Task: estimate the r2SCAN result for NaPtUSe₃ (Cmcm).
Answer: magnitude of ms(U) with SOC 1.68 Bohr magnetons

Task: estimate the r2SCAN result for Y₂GaAl₂ (C2/m).
Answer: avg. Bader charge (Y) 1.47 e, avg. Bader charge (Ga) -1.90 e and avg. Bader charge (Al) -0.52 e